Calculated properties

α-SnO (P4/nmm), Ga on Sn's site next to interstitial H by r2SCAN => binding energy Eb (> 0 is attractive) for (Ga_Sn–H_i)⁰ formed from Ga_Sn⁻¹ + H_i⁺¹ 2.07 eV
TaW8Mo3 (C2/m, no. 12), (001) facet, outermost layer TaW2, subsurface W2Mo by r2SCAN => WF 4.80 eV
gamma′-Fe4N (Pm-3m), (110) surface, ending in half a plane of Fe over Fe2N by r2SCAN => WF 4.31 eV
Ca3WO6 (P21/c), interstitial Ca by HSE06 (remark: further charges may be stable) => ZPL position for hole capture by a center of charge +1 4.04 eV, relaxation energy for hole capture in charge state +1 1.04 eV, mean phonon energy Eph for capture of a hole by the +1 charge state 78 meV, lower bound to the Huang-Rhys S factor for hole capture at a centre in charge state +1 13.2, classical barrier for nonradiative hole capture in charge state +1 2.17 eV, PL band maximum ħω_max for radiative capture of a VBM hole in charge state +1 3.00 eV
K-phase YSiO2N (C2/c), Mg on Y's site, site 4e at 0 0.01 0.25 by DD-RSH-CAM (remark: further charges may be stable; By its imaginary polar vibration the perfect crystal would distort at 0 K, and these numbers are for the undistorted form) => (0/−1) level relative to the valence band maximum 2.19 eV, (0/−1) level's depth below the conduction band minimum 4.92 eV
thortveitite-type YDS, Al_Si, growth conditions giving the lowest defect formation energy by r²SCAN with HSE06 band edges => formation energy at the VBM for charge state +2 2.86 eV, formation energy at the VBM for charge state +1 2.35 eV, formation energy at the VBM for charge state 0 2.23 eV, formation energy at the VBM for charge state -1 3.52 eV
Cs2YbCl4 (I4/mmm, no. 139), (110) facet, outermost layer a half-occupied layer of Cl, subsurface Cs2YbCl2 by r²SCAN+rVV10 => displacement of surface chlorine atoms away from the middle of the slab -0.06 Å
AgIrBr4 (C2/m) by r²SCAN+rVV10 => monolayer electron affinity χ 4.56 eV, monolayer thickness excluding van der Waals radii 2.84 Å, interlayer distance in the bulk crystal 5.71 Å, shortest interlayer contact distance d_min 3.59 Å
SbAsSe3 (P2_1/m, no. 11), (012) facet, outermost layer Se, subsurface Se and Sb by r²SCAN+rVV10 => tensile surface stress τ averaged over in-plane directions -0.5 N/m
magnesia, oxygen vacancy migration, 2+ charge state by RPA+ on HSE06's orbitals (remark: not checked against measurements) => migration barrier for the shortest hop (2.97 Å) 2.21 eV
Ba2Ir2InSn3 (Cm, no. 8), (001) facet, outermost layer Sn, subsurface BaIr and In and, on the other side, outermost layer Sn, subsurface BaIr and Sn by r2SCAN => mean surface excess energy per unit area 0.77 J m-2, mean direction-averaged surface stress (tensile positive) 0.6 N/m
Ni3Ge4 (C2/m, no. 12), (010) facet, outermost layer Ni3Ge4, subsurface Ni3Ge4 by r2SCAN => WF 4.79 eV
calcia, H_i, growth conditions giving the lowest defect formation energy by r²SCAN with HSE06 band edges => E_form (EF at midgap) 1.72 eV
CaIr2P2 (P3_221, no. 154), (0001) facet, outermost layer a half-occupied layer of CaIr, subsurface P by r2SCAN => specific surface energy 1.65 J m-2
CaZn2P2 (P-3m1, no. 164), (0001) facet, outermost layer Zn, subsurface P, from the bulk band edges by HSE06 => conduction band minimum below the vacuum level 3.16 eV
Li3Pd (Fm-3m), (111) surface, ending in half a plane of Li over Li and Pd by r2SCAN => WF 2.93 eV